DFT results

With PBE0, we obtain for HfRe2S3Se2Te (Cm) (-2.4% biaxial strain in the (001) plane) (remark: doubtful: the step to a band edge, which was taken from another method's bands, may not hold here) a theoretical band gap Eg of 1.67 eV. Calculations on hcp Ru (P63/mmc) (-1.5% uniaxial strain along [11-20]) with WC yield a theoretical band gap Eg of 0.00 eV. As measured, unstrained Ru (hexagonal, P63/mmc) has a band gap of 0 eV (a metal, no gap). With vdW-DF3-opt2, we obtain for Ni3InSnS2 (R-3m) a theoretical band gap Eg of 0.00 eV. With hybrid DFT (HSE06), we obtain for Ti2MoSi2 (P4/mbm) (on the lattice of V2MoSi2) a theoretical band gap Eg of 0.00 eV. Calculations on PbSe (Pm-3m) (at 4 GPa) with DFT (PBEsol) yield a theoretical band gap Eg of 0.00 eV. As measured, PbSe (phase not stated) at ambient pressure has a band gap of 0.26 eV (298 K, direct, at L, optical absorption). With DFT (r2SCAN), we obtain for U2TlSe6 (Immm) (+3.6% biaxial strain in the (001) plane) a theoretical band gap Eg of 0.00 eV. With mBEEF, we obtain for KZr2PbO6 (C2/c) a theoretical band gap Eg of 0.00 eV. With HSE06+D3, we obtain for C12H18Cd2Cl4N6S2 (P-1) a theoretical band gap Eg of 4.31 eV. Calculations on fluorine (F) (Pbca) with B1WC yield a theoretical band gap Eg of 5.06 eV. With SCC-DFTB+LJ (tight binding), we obtain for C9H5N (P-1) a theoretical band gap Eg of 3.73 eV. With rev-vdW-DF2, we obtain for CoNiCuAl (P4mm) a theoretical band gap Eg of 0.00 eV. Calculations on Al2SnN (P63/mmc) (keeping the Sc2SnN lattice) with SG4 yield a theoretical band gap Eg of 0.00 eV. Calculations on NaCaHfNbO6 (F-43m) with DFT (r2SCAN) yield a theoretical band gap Eg of 3.02 eV. Calculations on CuSiF6 (R-3) with WC yield a theoretical band gap Eg of 0.00 eV. With DFT (r2SCAN), we obtain for BeMg2SeTe2 (Imm2) (-1.2% biaxial strain in the (010) plane) a theoretical band gap Eg of 2.06 eV. With DFT (PBEsol), we obtain for Na2Ta2Se3S (P3m1) ((0001) in-plane biaxial strain of -1%) a theoretical band gap Eg of 0.44 eV.